Compound & System & Functional & Remark & net growth per cycle (GPC) of Mo at 200 °C [atoms/nm²] & net growth per cycle (GPC) of Mo at 300 °C [atoms/nm²] & net growth per cycle (GPC) of Mo at 400 °C [atoms/nm²] \\
\hline
thermal ALD cycle MoOCl$_4$ / purge / HCOOH / purge for Mo on Mo(321) & doses: 10 Pa for 2 s then 100 Pa for 10 s, with 5 s purges & a mean-field microkinetic model on RPBE//rev-vdW-DF2 (worse than guessing on published processes) & this model missed its lab check; every site acts as a step edge in the model; saturation is unsure, as dense layers rebuild the surface; etching; that may be false, as this functional puts deposition too far uphill; etching may be this functional's error & -1.4 & -3.8 & -32000 \\